DFT results

Q: What does r2SCAN give for Ni$_{6}$SnSb (#123)?
A: The elastic constant C$_{11}$ is 282 GPa, the elastic constant C$_{12}$ is 141 GPa, the elastic constant C$_{13}$ is 141 GPa, the elastic constant C$_{33}$ is 281 GPa, the elastic constant C$_{44}$ is 96.0 GPa and the elastic constant C$_{66}$ is 96.4 GPa.

Task: estimate the r2SCAN result for La$_{4}$As$_{2}$O$_{4}$S$_{5}$ (#1).
Answer: elastic constant C$_{44}$ 17.1 GPa, elastic constant C$_{55}$ 13.5 GPa, elastic constant C$_{66}$ 42.9 GPa, elastic constant C$_{14}$ 7.2 GPa, elastic constant C$_{15}$ -4.6 GPa and elastic constant C$_{16}$ -8.4 GPa

Task: estimate the r2SCAN result for V6RuIr5 (Cmmm).
Answer: elastic constant C$_{11}$ 359 GPa, elastic constant C$_{12}$ 232 GPa, elastic constant C$_{13}$ 207 GPa, elastic constant C$_{22}$ 361 GPa, elastic constant C$_{23}$ 210 GPa and elastic constant C$_{33}$ 409 GPa

Task: estimate the r2SCAN result for Ti$_{2}$NbC (#166).
Answer: elastic constant C$_{11}$ 322 GPa, elastic constant C$_{12}$ 125 GPa, elastic constant C$_{13}$ 75.1 GPa, elastic constant C$_{33}$ 278 GPa, elastic constant C$_{44}$ 4.8 GPa and elastic constant C$_{14}$ 19.0 GPa

Task: estimate the r2SCAN result for Ag$_{3}$PtF$_{8}$ (#21) (remark: elastically unstable).
Answer: elastic constant C$_{44}$ 4.4 GPa, elastic constant C$_{55}$ 6.0 GPa and elastic constant C$_{66}$ -1.5 GPa

Task: estimate the r2SCAN result for BaSr2Ag2 (P4/mbm).
Answer: elastic constant C$_{11}$ 36.9 GPa, elastic constant C$_{12}$ 17.5 GPa, elastic constant C$_{13}$ 16.1 GPa, elastic constant C$_{33}$ 32.0 GPa, elastic constant C$_{44}$ 13.1 GPa and elastic constant C$_{66}$ 11.4 GPa

Task: estimate the r2SCAN+rVV10 result for Y$_{8}$InS$_{4}$ (#87).
Answer: elastic constant C$_{11}$ 119 GPa, elastic constant C$_{12}$ 42.8 GPa, elastic constant C$_{13}$ 46.4 GPa, elastic constant C$_{33}$ 131 GPa, elastic constant C$_{44}$ 49.6 GPa and elastic constant C$_{66}$ 31.9 GPa

Q: What does r2SCAN give for Na$_{3}$In(PO$_{4}$)$_{2}$ (#12)?
A: The elastic constant C$_{44}$ is 32.0 GPa, the elastic constant C$_{55}$ is 48.5 GPa, the elastic constant C$_{66}$ is 38.7 GPa, the elastic constant C$_{15}$ is 5.4 GPa, the elastic constant C$_{25}$ is 9.8 GPa and the elastic constant C$_{35}$ is 6.3 GPa.